{"formula": "La2Mg2PSb2", "sg": "I4/mmm", "xc": "MACE-MPA-0 (machine-learned potential)", "mean atomic volume [Å3/atom]": 28}
{"formula": "CaSe3TeZn3", "sg": "R3m", "xc": "GGA-PBEsol", "remark": "without LO-TO splitting", "highest-frequency Γ mode without LO–TO splitting [cm^-1]": 258}
{"formula": "Ge4Sn2S3Se3", "sg": "Cm", "xc": "MACE-MPA-0 (machine-learned potential)", "remark": "doubtful: it relaxed to a cell whose proportions differ from the given one's by over 8%", "mean atomic volume [Å3/atom]": 24}
{"formula": "BaGa2MgSb4Sr", "sg": "Cm", "xc": "r²SCAN", "mean atomic volume [Å3/atom]": 29}
{"formula": "Sn8GePb7", "sg": "P-4", "xc": "r²SCAN", "mean atomic volume [Å3/atom]": 37}
{"formula": "CrF6Pb", "sg": "R-3", "xc": "GGA-PBEsol", "calculated E_gap [eV]": 0.0}
{"formula": "Zr2N2O", "sg": "C2/m", "xc": "rMGGAC", "calculated minimum direct band gap [eV]": 2.547}
{"formula": "NaP3O4Br2", "sg": "Amm2", "xc": "r²SCAN", "ΔEf [eV per atom]": -1.0}
{"formula": "Mn2Se6Ti", "sg": "P-3m1", "xc": "rev-vdW-DF2", "near-Fermi-level density of states (DOS, window half-width ≈ 0.2 eV) [states/eV per atom]": 0.497, "spin polarisation in the vicinity of the Fermi level [%]": -27.21, "maximum site-projected spin moment [μB]": 2.810}
{"formula": "CuF6Zr", "sg": "P-3", "xc": "r2SCAN+D3(BJ)", "calculated E_gap [eV]": 0.0}
{"formula": "Mg4RbSb3", "sg": "P4/mmm", "case": "under uniaxial strain of -1% in the [001] direction", "xc": "r2SCAN+D4", "hole eff. mass (directional harmonic avg.) [m0]": 0.549, "total energy per atom referenced to zero strain [meV/atom]": 0.334, "stress along the uniaxial loading direction (positive for tension) [GPa]": -0.349}
{"formula": "A15 Cr3Rh", "sg": "Pm-3n", "case": "-0.5% biaxial strain in the (001) plane", "xc": "SevenNet-l3i5 (machine-learned potential)", "total energy per atom referenced to zero strain [meV/atom]": 0.893, "half-trace of the in-plane stress tensor (compression negative) [GPa]": -2.335}